{"formula": "Ti3Sc5N8", "sg": "R-3m", "xc": "r²SCAN+SOC", "density of states within about 0.4 eV of the Fermi level [states/eV per atom]": 0.257}
{"formula": "Zr2PdCu3In2", "sg": "P-4m2", "case": "neutral Zr-on-In antisite, 32-atom cell", "xc": "r2SCAN meta-GGA", "density of states within about 0.4 eV of the Fermi level [states/eV per atom]": 0.375}
{"formula": "FeN2", "sg": "Pnnm", "case": "Zn atom occupying a Fe lattice site (Zn_Fe), 1 in every 8 substituted", "xc": "r2SCAN meta-GGA", "density of states within about 0.4 eV of the Fermi level [states/eV per atom]": 0.553}
{"formula": "hexagonal Ti5Si3", "case": "Cu atom occupying a Si lattice site (Cu_Si), with 8.33% copper", "xc": "r²SCAN-L", "density of states within about 0.4 eV of the Fermi level [states/eV per atom]": 0.746}
{"formula": "PdPt2Cr", "sg": "P4/mmm", "case": "neutral vacancy on the Cr sublattice (V_Cr), periodic cell with 32 atoms", "xc": "HISS", "density of states within about 0.4 eV of the Fermi level [states/eV per atom]": 0.534, "spin polarisation near the Fermi level [%]": 37.28, "net spin moment of the cell [μB]": 17.57, "largest spin moment on one atom [μB]": 3.727}
{"formula": "MnMoVNb5", "sg": "Amm2", "xc": "DFT (PBEsol)", "density of states within about 0.4 eV of the Fermi level [states/eV per atom]": 0.974, "energy of mixing from Nb6MoMn and V6MoMn in the Cmmm structure [meV/atom]": 20.70}
{"formula": "TiV3C2Ge2", "sg": "P3m1", "xc": "HISS", "density of states within about 0.4 eV of the Fermi level [states/eV per atom]": 0.363}
{"formula": "Ni2Y4SiGe3", "sg": "Cm", "xc": "rVV10", "density of states within about 0.4 eV of the Fermi level [states/eV per atom]": 0.652}
{"formula": "MoIr6Ga", "sg": "P4/mmm", "xc": "DFT (PBEsol)", "density of states within about 0.4 eV of the Fermi level [states/eV per atom]": 0.628, "shear modulus (Hill average) [GPa]": 176.2, "Young's modulus (Hill average) [GPa]": 449.6, "elastic constant C11 [GPa]": 610.1, "elastic constant C12 [GPa]": 146.1, "elastic constant C13 [GPa]": 240.7}
{"formula": "YB6", "sg": "Pm-3m", "case": "vanadium atom occupying an Y lattice site, 1 in every 8 substituted", "xc": "r2SCAN meta-GGA", "density of states within about 0.4 eV of the Fermi level [states/eV per atom]": 0.116, "spin polarisation near the Fermi level [%]": -3.74, "net spin moment of the cell [μB]": 3.213, "largest spin moment on one atom [μB]": 2.560}
{"formula": "AgNi3Co4", "sg": "P-4m2", "case": "neutral vacancy on the Co sublattice (V_Co) (site 1 of 3), periodic cell with 32 atoms", "xc": "DFT (PBEsol)", "density of states within about 0.4 eV of the Fermi level [states/eV per atom]": 1.168, "spin polarisation near the Fermi level [%]": -64.94, "net spin moment of the cell [μB]": 32.14, "largest spin moment on one atom [μB]": 1.793}
{"formula": "Al4CuIrRu2", "sg": "P4/mmm", "case": "Cd atom occupying an Al lattice site (Cd_Al), 1 in every 16 substituted", "xc": "r2SCAN meta-GGA", "density of states within about 0.4 eV of the Fermi level [states/eV per atom]": 0.333}
{"formula": "Zr3B4", "sg": "Immm", "case": "neutral Zr vacancy (12-fold site), 35-atom cell", "xc": "HSE03", "density of states within about 0.4 eV of the Fermi level [states/eV per atom]": 0.441}
{"formula": "CoRuZrSc", "sg": "F-43m", "xc": "BEEF-vdW", "density of states within about 0.4 eV of the Fermi level [states/eV per atom]": 0.556}
{"formula": "Co2C", "sg": "Pnnm", "xc": "HSE06 hybrid DFT", "density of states within about 0.4 eV of the Fermi level [states/eV per atom]": 0.516}
{"formula": "RhCrV4", "sg": "P2/m", "xc": "DFT (PBEsol)", "density of states within about 0.4 eV of the Fermi level [states/eV per atom]": 0.749}
{"formula": "PtAu7", "sg": "Fm-3m", "case": "neutral Pt vacancy, 32-atom cell", "xc": "DFT (PBEsol)", "density of states within about 0.4 eV of the Fermi level [states/eV per atom]": 0.305}
{"formula": "RhNb5Ta2", "sg": "I4/mmm", "case": "neutral Rh-on-Nb antisite defect (Rh_Nb) (next to 2 Nb, 2 Rh and 4 Ta), periodic cell with 32 atoms", "xc": "r2SCAN meta-GGA", "density of states within about 0.4 eV of the Fermi level [states/eV per atom]": 0.797}
{"formula": "Pd9AgZn2", "sg": "P4/mmm", "case": "neutral Ag-on-Zn antisite, 48-atom cell", "xc": "DFT (PBEsol)", "density of states within about 0.4 eV of the Fermi level [states/eV per atom]": 0.867}
{"formula": "PtPdAl", "sg": "Pnma", "xc": "HSE06 hybrid DFT", "density of states within about 0.4 eV of the Fermi level [states/eV per atom]": 0.267}
{"formula": "VZrHfS6", "sg": "R3", "xc": "DFT (PBEsol)", "density of states within about 0.4 eV of the Fermi level [states/eV per atom]": 0.427, "spin polarisation near the Fermi level [%]": 84.13, "largest spin moment on one atom [μB]": 1.256}
{"formula": "In3Ca2", "sg": "Fdd2", "xc": "HSE06 hybrid DFT", "density of states within about 0.4 eV of the Fermi level [states/eV per atom]": 0.373}
{"formula": "PdZnIn4", "sg": "P4/mmm", "case": "Sn substituting for In, 1 in 16", "xc": "r2SCAN meta-GGA", "density of states within about 0.4 eV of the Fermi level [states/eV per atom]": 0.323}
{"formula": "Hf9In2Al", "sg": "P4/mmm", "xc": "DFT (PBEsol)", "density of states within about 0.4 eV of the Fermi level [states/eV per atom]": 0.801}